Simulation summary

Q: What does EV93 give for ordered Ge0.25Si0.75 (001) [Pmmn] (16.4 Å layer with hydrogen surface passivation)?
A: The valence band maximum below the vacuum level is 4.58 eV.

Task: estimate the DFT-r2SCAN result for the (100) face of AgSbS2 (silver antimony sulfide) [Pnma] (15.4 Å slab).
Answer: valence band maximum below the vacuum level 5.71 eV

Task: estimate the DFT-PBEsol result for the (001) face of KMnCl3 (potassium manganese chloride) [P2_1/m] (8.0 Å slab) (remark: not the ground state).
Answer: valence band maximum below the vacuum level 5.22 eV

Q: What does r2SCAN+D3(BJ) give for ordered Mg0.25Zn0.75S (010) [Cm] (5.8 Å slab)?
A: The valence band maximum below the vacuum level is 6.44 eV.

Task: estimate the WC result for the (11-20) face of LiN3 (lithium azide) [R-3m] (4.9 Å slab).
Answer: valence band maximum below the vacuum level 5.84 eV

Task: estimate the DFT-HSE06 result for PbSn4Se5 (100) [C2/m] (18.3 Å slab) (remark: doubtful: the cells may differ in a second way, such as a distortion that only some of them made, so their differences needn't come from the stated change).
Answer: valence band maximum below the vacuum level 4.70 eV

Q: What does r2SCAN+rVV10 give for a free-standing 2D crystal of GeBiGaTe4 [C2/m] (2-layer-thick film)?
A: The valence band maximum below the vacuum level is 4.95 eV.

Task: estimate the DFT-HSE06 result for the (11-20) surface of CsScCdCl6 [P312] (10.0 Å film).
Answer: valence band maximum below the vacuum level 8.28 eV

Task: estimate the r2SCAN+D3(BJ) result for the (110) face of Bi2Ti2O7 (bismuth pyrotitanate) [C2/m] (16.7 Å slab).
Answer: valence band maximum below the vacuum level 6.44 eV

Q: What does DFT-r2SCAN give for neutral antisite molybdenum on the selenium sublattice (next to 2 Mo and 1 W) in a sheet of WMoVSe6 (27-atom simulation cell) (remark: doubtful)?
A: The valence band maximum below the vacuum level is 4.81 eV.

Q: What does SCAN give for the (110) face of AlAs (aluminum arsenide) (8.0 Å slab)?
A: The valence band maximum below the vacuum level is 5.64 eV.
Experimentally, AlAs (F-43m) has an ionisation energy of 6 eV.

Q: What does r2SCAN+D3(BJ) give for a sheet of SnAs [R3m] (3 layers) (remark: doubtful)?
A: The valence band maximum below the vacuum level is 4.83 eV.

Task: estimate the HISS result for a free-standing 2D crystal of ScClI2 [C2/m] (1-layer slab).
Answer: valence band maximum below the vacuum level 7.43 eV

Q: What does DFT-r2SCAN give for the (001) surface of Ca3FeN3 [Cmcm] (7.4 Å film)?
A: The valence band maximum below the vacuum level is 3.09 eV.

Task: estimate the DFT-PBEsol result for the (010) face of LaYS3 (lanthanum yttrium sulfide) [P2_1/m] (11.9 Å slab).
Answer: valence band maximum below the vacuum level 5.17 eV

Q: What does DFT-r2SCAN give for Cd2OS (010) [Cm] (5.8 Å slab)?
A: The valence band maximum below the vacuum level is 5.87 eV.

Task: estimate the DFT-r2SCAN result for the (11-20) surface of BaOsCoO6 [P312] (5.1 Å film).
Answer: valence band maximum below the vacuum level 6.10 eV

Q: What does DFT-PBEsol give for the (001) face of Li2O (lithium oxide) [Pnma] (5.8 Å slab)?
A: The valence band maximum below the vacuum level is 3.58 eV.

Task: estimate the DFT-PBEsol result for the (11-20) surface of Cd4ZnO5 [R3m] (3.5 Å film).
Answer: valence band maximum below the vacuum level 5.41 eV

Task: estimate the DFT (LDA) result for a free-standing 2D crystal of AsSBr [P2_1/m] (1-layer slab).
Answer: valence band maximum below the vacuum level 6.41 eV

Q: What does DFT-PBEsol give for the (010) surface of IrP2 [P21/c] (5.8 Å film)?
A: The valence band maximum below the vacuum level is 5.32 eV.

Q: What does vdW-DF3-opt2 give for Ca5ZnO6 (010) [C2/m] (14.9 Å slab)?
A: The valence band maximum below the vacuum level is 3.79 eV.

Q: What does DFT-HSE06 give for Pb3ZnSTe3 (110) [Amm2] (10.3 Å slab)?
A: The valence band maximum below the vacuum level is 5.07 eV.

Task: estimate the HSE06+D3(BJ) result for a free-standing 2D crystal of Hf2TiSnS8 [C2/m] (1-layer slab).
Answer: valence band maximum below the vacuum level 6.99 eV

Q: What does DFT-r2SCAN give for BaGaAlTe4 (100) [P4/nbm] (16.8 Å slab)?
A: The valence band maximum below the vacuum level is 5.67 eV.

Q: What does DFT (LDA) give for MgZn3S3Se (11-20) [P3m1] (3.9 Å slab)?
A: The valence band maximum below the vacuum level is 6.49 eV.

Q: What does rVV10 give for a free-standing 2D crystal of Hf4ZrS5Se5 [Cm] (1-layer slab)?
A: The valence band maximum below the vacuum level is 5.90 eV.

Q: What does r2SCAN+SOC give for ScSeS (110) [C2/m] (14.5 Å slab)?
A: The valence band maximum below the vacuum level is 4.42 eV.

Q: What does r2SCAN+SOC give for InAsF6 (11-20) [R-3] (7.6 Å slab)?
A: The valence band maximum below the vacuum level is 7.95 eV.

Task: estimate the DFT (LDA) result for a free-standing 2D crystal of RhBr3 (rhodium(III) bromide) [C2/m] (4-layer-thick film).
Answer: valence band maximum below the vacuum level 6.02 eV

Q: What does DFT-PBEsol give for neutral antisite selenium on the platinum sublattice in a sheet of MnPt2Se6 (27-atom simulation cell)?
A: The valence band maximum below the vacuum level is 5.43 eV.

Task: estimate the DFT-HSE06 result for a free-standing 2D crystal of GeBi2S2Te2 [R3m] (1-layer slab) (remark: doubtful).
Answer: valence band maximum below the vacuum level 5.12 eV